First-principles data

At the HSE level, the (N_Si + O_i) complex in Si (charge 0, spin 1/2, about C1 symmetry, nucleus: Si with 4 Si at 2.35 to 2.36 Å, 3.73 Å from the atom with the most spin) shows a Voronoi atomic spin population ρ of 0.035 electrons, an integrated s spin density inside the atomic PAW sphere of 0.004 electrons, a Np↑ − Np↓ in the atom's PAW sphere of 0.010 electrons and a d-orbital spin population in the atom's PAW sphere of 0.002 electrons.